Simulation summary

[B3LYP] monoclinic ordered Mg₀.₅Zn₁.₅SiO₄ (#5), neutral vacant zinc site (VZn) (site 1 of 2), 28 atoms per supercell: calculated maximum bandgap in the neighbourhood of the Fermi energy = 4.297 eV, calculated occupied-unoccupied gap = 0.000 eV, total spin magnetic moment of the cell = 2 Bohr magnetons, largest on-site spin moment = 0.302 Bohr magnetons
[LDA] rhombohedral Al₆BP₇ (#160): calculated maximum bandgap in the neighbourhood of the Fermi energy = 1.056 eV, calculated occupied-unoccupied gap = 1.056 eV